Computed values

With PBEsol, we obtain for HfNb<sub>2</sub>CN<sub>2</sub> (C2/c) an electronic DOS in a window of about ±0.4 eV centered on the Fermi energy of 0.336 states/eV per atom and an E − E(Immm ordering) of -18.45 meV atom⁻¹.

Calculations on Rh<sub>2</sub>NiAgAl<sub>12</sub> (I4/mmm) (P = 6 GPa) with PBEsol yield an electronic DOS in a window of about ±0.4 eV centered on the Fermi energy of 0.338 states/eV per atom.